[HSE] La2Pd4As3Te in P-4m2, neutral As-on-Pd antisite (site 3 of 3), 30-atom cell, from the pure elements (remark: doubtful: it includes the strain energy of another functional's geometry): E_f = 2.04 eV
[GGA-PBEsol] CaMgAu2 in P4/mmm, (110) surface, 9.7 Å film (remark: doubtful): near-Fermi-level density of states (DOS, window half-width ≈ 0.2 eV) = 0.381 states/eV per atom
[rev-vdW-DF2] Ti3WIr2, (110) film, about 9 Å thick ({110} on the underlying cubic axes), with Rh for the outermost Ir: near-Fermi-level density of states (DOS, window half-width ≈ 0.2 eV) = 0.966 states/eV per atom
[HISS] FeCrCoO₄ in Imma, V_Cr[0] center, cell size N_atoms = 28 (remark: not the ground state; doubtful: the run may have ended in a false, metastable or unconverged electronic or spin state): total magnetization of the cell = 38 Bohr magnetons
[r²SCAN+D3(BJ)] CdVI₄ in C2/m, free-standing 2D crystal, thickness of 2 layers: energy of cleavage = 0.22 J/m^2
[GGA-PBEsol] neptunium disilicide in C2/c, Nb_Np center, substituted fraction x = 1/8: a = 5.424 Å, b lattice parameter = 5.419 Å, unit-cell parameter c = 7.523 Å, doped-site bond distance d_avg, averaged over the 12 nearest neighbours = 2.933 Å, volumetric strain based on volume per atom = -2.179 %
[MACE-MPA-0 (machine-learned potential)] ordered CdS₀.₆Se₀.₄ in Immm: volume per atom = 22.0 Å^3/atom
[GGA-PBEsol] RuRb₂Cl₄Br₂ in I4/mmm, (100) surface plane, 10.7 Å thin film: E_surf = 0.11 J/m^2